EI fragmentation ScCl3(OH2) + e⁻ → [H2O]⁺ + ScCl3 + 2e⁻ (gas phase) by PBE0-D3(BJ)//ωB97X-D3(BJ) (remark: not checked against measurements) => thermodynamic threshold (T = 0 K) 13.60 eV
the gas-phase dissociative ionization e⁻ + RhCp(PH3) → RhCp⁺ + PH3 + 2 e⁻ by r²SCAN-D4//ωB97X-D3(BJ) (remark: not checked against measurements; a ground state's spin is unsure) => thermodynamic threshold (T = 0 K) 8.29 eV
gas-phase dissociative ionization e⁻ + MoMeCl2 → MoMeCl⁺ + Cl + 2 e⁻ by ωB97M-V//ωB97X-D3(BJ) (remark: not checked against measurements) => thermodynamic threshold (T = 0 K) 12.05 eV
gas-phase ion-pair production with cation rearrangement (e⁻ + SnHCl2 → SnHCl⁺ + Cl⁻ + e⁻) by r²SCAN-D4//ωB97X-D3(BJ) (remark: not checked against measurements) => thermodynamic threshold (T = 0 K) 7.68 eV
polar dissociation of an isolated WF3(NH2) molecule to WF2(NH2)⁺ and F⁻ by electron impact by CCSD(T)//ωB97X-D3(BJ) (remark: not checked against measurements; a ground state's spin is unsure) => thermodynamic threshold (T = 0 K) 9.72 eV
gas-phase ion-pair formation e⁻ + Ir(C5Me5) → Ir⁻ + C5Me5⁺ + e⁻ by r²SCAN-D4//ωB97X-D3(BJ) (remark: not checked against measurements; a ground state's spin is unsure) => thermodynamic threshold (T = 0 K) 8.23 eV
the gas-phase dissociative electron attachment e⁻ + ZnMeI → ZnI + CH3⁻ by CCSD(T)//ωB97X-D3(BJ) (remark: not checked against measurements) => thermodynamic threshold (T = 0 K) 3.10 eV
dissociative attachment process e + AsHBr → Br + AsH⁻ in the gas phase by CCSD(T)//ωB97X-D3(BJ) (remark: not checked against measurements) => thermodynamic threshold (T = 0 K) 1.47 eV
reaction NCO(g) + e⁻ → O⁺(g) + CN⁻(g) + e⁻, parent molecule: the neutral radical of the isocyanato ligand by r²SCAN-D4//ωB97X-D3(BJ) (remark: not checked against measurements) => thermodynamic threshold (T = 0 K) 16.12 eV
gas-phase dissociative ionization e⁻ + TiCp2Cl → TiCpCl⁺ + Cp + 2 e⁻ by B2GP-PLYP-D3(BJ)//ωB97X-D3(BJ) (remark: not checked against measurements) => thermodynamic threshold (T = 0 K) 10.54 eV
the gas-phase dissociative ionization e⁻ + Si(SiCl3) → Si⁺ + SiCl3 + 2 e⁻ by B2GP-PLYP-D3(BJ)//ωB97X-D3(BJ) (remark: not checked against measurements) => thermodynamic threshold (T = 0 K) 10.69 eV
gas-phase dissociative ionization e⁻ + Nb(NtBu)Cl2 → Nb(NtBu)Cl⁺ + Cl + 2 e⁻ by B2GP-PLYP-D3(BJ)//ωB97X-D3(BJ) (remark: not checked against measurements) => thermodynamic threshold (T = 0 K) 11.72 eV